Computed values

r2SCAN meta-GGA predicts that the (21-34) surface of In6IrO12 (R-3) (ending in O over In6IrO10) has a sphere-integrated magnetic moment of the topmost iridium atoms of 0.27 μ_B.

r2SCAN meta-GGA gives EuCuO2 (R-3m) a total magnetic moment per atom of 1.50 μB per atom.

r2SCAN with HSE06 band edges gives Si<sub>V</sub> in Cu<sub>3</sub>STe<sub>3</sub>V (R3m, No. 160) (in the growth that favours it most) a formation energy (charge 0, Fermi level at VBM) of 1.40 eV and a formation energy (charge -1, Fermi level at VBM) of 1.46 eV.

HSE06 hybrid DFT predicts that a nearest-neighbor Ga<sub>Si</sub>–P<sub>Si</sub> pair in Si has an E<sub>bind</sub> (isolated defects minus complex) for (Ga<sub>Si</sub>-P<sub>Si</sub>)<sup>0</sup> formed from Ga<sub>Si</sub><sup>-</sup> + P<sub>Si</sub><sup>+</sup> of 0.76 eV.

HSE06 hybrid DFT gives a (1 0 0) slab of half-Heusler BiPdY (outermost layer Pd, subsurface YBi, from the bulk band edges) an electron affinity (EA) of 3.30 eV.

r2SCAN meta-GGA predicts that the (100) surface of SrAl2O4 (P21) (ending in O over 2 O) has an energy of filled surface states above the top of the valence band of 1.09 eV, an offset of the empty surface band minimum below the bulk CBM of 0.51 eV and a tensile surface stress τ averaged over in-plane directions of -1.3 N/m.

r2SCAN with HSE06 band edges gives Cl<sub>O</sub> in O<sub>25</sub>Ta<sub>9</sub>V (I-4, No. 82) (site 8g at 0.06 0.43 0.49) a zero-phonon transition energy for hole capture by the q = 0 defect of 2.94 eV, a Franck-Condon shift d<sub>FC</sub> for capture of a hole by a center of charge 0 of 1.06 eV, a mean energy of the phonons coupled to hole capture by a centre of charge 0 of 82 meV, a lower bound on the Huang–Rhys factor S for hole capture in charge state 0 of 13.0, a classical hole capture barrier from the configuration coordinate diagram (initial charge 0) of 0.83 eV and a peak photon energy emitted if hole capture by the 0 charge state is radiative of 1.88 eV.

HSE06 hybrid DFT predicts that a (1 0 1) slab of PbCl2-type BaBrCl (Pnma, No. 62) (outermost layer Br, subsurface Ba, from the bulk band edges) has an IP of 8.15 eV.